According to r2SCAN meta-GGA, cobalt diffusion by exchange with a vacancy in hafnium carbide (Fm-3m, #225) (replacing hafnium, with a hafnium-site vacancy as its partner) has a Bader charge of Co (at the transition state) of 0.63 e, a magnetic moment of Co (at the transition state) of 1.57 μB, a relaxation volume (at the transition state) of 3.2 Å³ and a shortest Co-C distance (at the transition state) of 2.04 Å.

At the r²SCAN on r²SCAN+rVV10 geometries level, a surface Co atom (bonded to 9 Co, and to Cl and Mo of the adsorbate; 0.1 Å above the adsorbate-free surface's top heavy atom; one of 2 alike) beside intact adsorbed MoOCl4 on bare Co(0001) (coverage 1.19 per nm²) (remark: at best metastable, as a reacted form is lower) shows a Bader charge of Co (ground state) of 0.14 e, a Bader charge of Co (with the core hole, counting its charge) of 0.01 e, a local spin moment of Co (ground state) of 1.84 μB, a local spin moment of Co (with the core hole) of 0.48 μB and a range of the initial-state Co 2p3/2 shifts over the like atoms (highest less lowest) of 0.17 eV.

At the r2SCAN meta-GGA level, an extra Co atom in hydrogenated amorphous carbon (a-C:H) with 36% H (charge +1, mean over cells' lowest sites) (remark: the glass is a bond-switching model) shows a Bader charge of Co of 0.81 e and a net spin moment of 2 μB.

At the r²SCAN on r²SCAN+rVV10 geometries level, a surface Co atom (bonded to 7 Si, and to Mo of the adsorbate; 0.7 Å below the adsorbate-free surface's top heavy atom) beside intact adsorbed MoCl5 on uncovered (111) face of CoSi2 with a terminal silicon–cobalt–silicon trilayer (adsorbed at a surface density of 0.91 × 10¹⁴ per cm²) (remark: at best metastable, as a reacted form is lower) shows a Bader charge of Co (ground state) of -1.23 e, a Bader charge of Co (with the core hole, counting its charge) of -0.93 e, a local spin moment of Co (ground state) of 0.11 μB and a local spin moment of Co (with the core hole) of 0.01 μB.

At the r²SCAN on r²SCAN+rVV10 geometries level, a Co atom (in C3HCoNO4; bonded to 3 C and N, and to Si of the surface) of reacted Co(CO)3(NO) (turned into C3HCoNO4 (with H from the slab, on Si)) on Si(100)-(2×1), with one OH and one H on each dimer, and every OH on the same side of the row (coverage 0.85 per nm²) (remark: the surface is metastable, as it has a lower form; other products may be lower) shows a Bader charge of Co (ground state) of 0.36 e, a Bader charge of Co (with the core hole, counting its charge) of 0.26 e and an adsorbate's gain of Bader electrons with the core hole (which overstates the charge transfer) of 0.42.

According to r2SCAN meta-GGA, interstitial Co in MoSi2 (I4/mmm) has a Bader charge of Co of -2.42 e, a magnetic moment of Co of 0 μB, a relaxation volume of 16.4 Å³, a shortest Co-Si distance of 2.03 Å and a shortest Co-Mo distance of 2.60 Å.

At the r2SCAN meta-GGA level, an extra Co atom in amorphous GeS2 (charge -1, mean over cells' lowest sites) (remark: a learned potential made the glass; the guest binds to a flaw of the glass in some cells) shows a Bader charge of Co of 0.71 e and a net spin moment of 2 μB.

According to r2SCAN meta-GGA, cobalt diffusion by exchange with a vacancy in iridium monosilicide (Pnma, #62) (substitutional on the Ir site, paired with an Ir vacancy, b < a < c setting) has a Bader charge of Co (in the lowest state) of -0.04 e, a magnetic moment of Co (in the lowest state) of 1.04 μB, a relaxation volume (in the lowest state) of -7.5 Å³, a shortest Co-Si distance (in the lowest state) of 2.37 Å and a shortest Co-Ir distance (in the lowest state) of 2.77 Å.